Calculated properties

We ran ωB97M-V//ωB97X-D3(BJ) on the gas-phase reaction Mn(CO)$_{2}$⁻ → Mn(CO)⁻ + CO (remark: not checked against measurements; a ground state's spin is unsure; spin-contaminated) and found that its energy of dissociation at 0 K is 0.57 eV.